According to HSE, a Si$_{\mathrm{Hf}}^{0}$ center in orthorhombic HfCoSi (Pnma) (relative to the pure elements, supercell of 24 atoms) (remark: doubtful: it includes the strain energy of another functional's geometry) has a defect formation energy of 3.30 eV.
According to LDA, a Vac$_{\mathrm{In}}^{0}$ center (site 5 of 6) in monoclinic ScIn$_{6}$GaN$_{8}$ (Pm) (relative to the pure elements, supercell of 32 atoms) (remark: doubtful: it includes the strain energy of another functional's geometry) has a defect formation energy of 6.88 eV.
At the vdW-DF2 level, a Mg$_{\mathrm{Pt}}^{0}$ center in tetragonal SrMg$_{2}$PtIn (I4mm) (relative to the pure elements, supercell of 25 atoms) (remark: doubtful: it includes the strain energy of another functional's geometry) shows a defect formation energy of 3.01 eV.
According to HSE, a neutral Zn-on-Br antisite in RbZn2BO3Br2 (R32) (36-atom cell, from the pure elements) has a defect formation energy of 4.54 eV.
At the rev-vdW-DF2 level, a Vac$_{\mathrm{Sr}}^{0}$ center in hexagonal SrMgCu$_{2}$ (P6$_{3}$/mmc) (relative to the pure elements, supercell of 32 atoms) (remark: doubtful: it includes the strain energy of another functional's geometry) shows a defect formation energy of 2.65 eV.
At the r²SCAN level, a Ni$_{\mathrm{Fe}}^{0}$ center in orthorhombic FePd$_{2}$Ni$_{5}$ (Pbam) (relative to the pure elements, supercell of 32 atoms) shows a defect formation energy of 0.56 eV.
At the r²SCAN level, a Vac$_{\mathrm{Pd}}^{0}$ center (site 2 of 3) in tetragonal La$_{2}$Pd$_{4}$As$_{3}$P (P$\bar{4}$m2) (relative to the pure elements, supercell of 40 atoms) shows a defect formation energy of 1.07 eV.
At the r2SCAN+D3(BJ)-ATM level, a neutral Cd vacancy (site 4 of 6) in Cd6S4SeTe (P3m1) (36-atom cell, from the pure elements) (remark: doubtful: it includes the strain energy of another functional's geometry) shows a defect formation energy of 3.68 eV.